DFT results

Na2PbNiO4 [P2/c], temperature: 300
functional: r²SCAN+U
share of the heat-carrying phonons' scattering that is by four-phonon collisions at 300 K by the Boltzmann equation in r2SCAN+U: 5.1 %
free path beyond which half of the heat is carried at 300 K by the Boltzmann equation in r2SCAN+U: 34.0 nm

CaCu3O4 [Pm-3n], temperature: 300, grain: 50
functional: r²SCAN+U
share of the heat-carrying phonons' scattering that is by four-phonon collisions at 300 K by the Boltzmann equation in r2SCAN+U: 4.3 %
free path beyond which half of the heat is carried at 300 K by the Boltzmann equation in r2SCAN+U: 57.5 nm
share of the lattice thermal conductivity in r2SCAN+U at 300 K that is left in grains of 50 nm: 51 %

Mg15CoO16 [R-3m], temperature: 300
functional: r²SCAN+U
share of the heat-carrying phonons' scattering that is by four-phonon collisions at 300 K by the Boltzmann equation in r2SCAN+U: 10.0 %
free path beyond which half of the heat is carried at 300 K by the Boltzmann equation in r2SCAN+U: 21.5 nm
rise in the lattice thermal conductivity in r2SCAN+U at 300 K with one isotope of each element: 10.0 %

Na2Ni5O10 [C2/m], temperature: 300
functional: r²SCAN+U
share of the heat-carrying phonons' scattering that is by four-phonon collisions at 300 K by the Boltzmann equation in r2SCAN+U: 5.8 %
free path beyond which half of the heat is carried at 300 K by the Boltzmann equation in r2SCAN+U: 25.1 nm

ScMo(BO3)2 [R-3], temperature: 300
functional: r²SCAN+U
share of the heat-carrying phonons' scattering that is by four-phonon collisions at 300 K by the Boltzmann equation in r2SCAN+U: 3.5 %
free path beyond which half of the heat is carried at 300 K by the Boltzmann equation in r2SCAN+U: 61.2 nm

Mg4VO5 [I4/mmm], temperature: 300
functional: r²SCAN+U
share of the heat-carrying phonons' scattering that is by four-phonon collisions at 300 K by the Boltzmann equation in r2SCAN+U: 7.6 %
free path beyond which half of the heat is carried at 300 K by the Boltzmann equation in r2SCAN+U: 36.4 nm
rise in the lattice thermal conductivity in r2SCAN+U at 300 K with one isotope of each element: 5.7 %

MgNiO2 [R-3m], temperature: 300
functional: r²SCAN+U
share of the heat-carrying phonons' scattering that is by four-phonon collisions at 300 K by the Boltzmann equation in r2SCAN+U: 6.0 %
free path beyond which half of the heat is carried at 300 K by the Boltzmann equation in r2SCAN+U: 47.0 nm
rise in the lattice thermal conductivity in r2SCAN+U at 300 K with one isotope of each element: 6.1 %

Sr6Ni5O15 [R32], temperature: 300
functional: r²SCAN+U
share of the heat-carrying phonons' scattering that is by four-phonon collisions at 300 K by the Boltzmann equation in r2SCAN+U: 9.9 %
free path beyond which half of the heat is carried at 300 K by the Boltzmann equation in r2SCAN+U: 23.6 nm

MgFe2F6 [Pnnm], temperature: 300
functional: r²SCAN+U
share of the heat-carrying phonons' scattering that is by four-phonon collisions at 300 K by the Boltzmann equation in r2SCAN+U: 12.5 %
free path beyond which half of the heat is carried at 300 K by the Boltzmann equation in r2SCAN+U: 7.6 nm

triclinic perovskite bismuth nickelate, temperature: 300
functional: r²SCAN+U
share of the heat-carrying phonons' scattering that is by four-phonon collisions at 300 K by the Boltzmann equation in r2SCAN+U: 5.8 %
free path beyond which half of the heat is carried at 300 K by the Boltzmann equation in r2SCAN+U: 43.5 nm

PbBiMnO4 [P2_1/c], temperature: 300
functional: r²SCAN+U
share of the heat-carrying phonons' scattering that is by four-phonon collisions at 300 K by the Boltzmann equation in r2SCAN+U: 18.8 %
free path beyond which half of the heat is carried at 300 K by the Boltzmann equation in r2SCAN+U: 4.0 nm

Sm7Mo7O30 [R-3], temperature: 300
functional: r²SCAN+U
share of the heat-carrying phonons' scattering that is by four-phonon collisions at 300 K by the Boltzmann equation in r2SCAN+U: 9.2 %
free path beyond which half of the heat is carried at 300 K by the Boltzmann equation in r2SCAN+U: 18.6 nm

HgNiO2 [R-3m], temperature: 300
functional: r²SCAN+U
share of the heat-carrying phonons' scattering that is by four-phonon collisions at 300 K by the Boltzmann equation in r2SCAN+U: 9.0 %
free path beyond which half of the heat is carried at 300 K by the Boltzmann equation in r2SCAN+U: 61.8 nm

RhWO4 [Cmmm], temperature: 300
functional: r²SCAN+U
share of the heat-carrying phonons' scattering that is by four-phonon collisions at 300 K by the Boltzmann equation in r2SCAN+U: 6.0 %
free path beyond which half of the heat is carried at 300 K by the Boltzmann equation in r2SCAN+U: 63.2 nm

LuTaV2O6 [R3], temperature: 300
functional: r²SCAN+U
share of the heat-carrying phonons' scattering that is by four-phonon collisions at 300 K by the Boltzmann equation in r2SCAN+U: 3.0 %
free path beyond which half of the heat is carried at 300 K by the Boltzmann equation in r2SCAN+U: 103.9 nm

NiMn(BO3)2 [R-3], temperature: 300
functional: r²SCAN+U
share of the heat-carrying phonons' scattering that is by four-phonon collisions at 300 K by the Boltzmann equation in r2SCAN+U: 3.3 %
free path beyond which half of the heat is carried at 300 K by the Boltzmann equation in r2SCAN+U: 60.5 nm